Calculated properties

- (10-12)-oriented AlB2-type zirconium diboride surface (P6/mmm, No. 191): r2SCAN+rVV10 work function φ 3.95 eV [measured: ZrB2 (P6/mmm): work function 3.67 eV (extrapolated to 0 K; increases linearly with temperature, thermionic emission)]
- (211)-oriented AlZrAu2 surface (Fm-3m, No. 225): r2SCAN+rVV10 work function φ 4.13 eV
- (231)-oriented Au4Sc surface (I4/m, No. 87): DFT (r2SCAN) work function φ 4.63 eV
- (111)-oriented OsSc2Li surface (Fm-3m, No. 225), a different cut: DFT (r2SCAN) work function φ 2.85 eV
- LaMg2Ge2 (P4/mmm), (111) surface: DFT (r2SCAN) work function φ 3.82 eV
- ScAu (Pm-3m), (221) surface: DFT (r2SCAN) work function φ 3.40 eV
- (113)-oriented Sn2Mg2Th surface (P4/mmm, No. 123): DFT (r2SCAN) work function φ 3.91 eV
- Y2SbTe (P4/mmm), (110) surface: r2SCAN+rVV10 work function φ 3.24 eV
- ScAu2In (Fm-3m), (110) surface: DFT (PBEsol) work function φ 4.25 eV
- (110)-oriented OsW2B2 surface (Pnnm, No. 58): r2SCAN+rVV10 work function φ 4.90 eV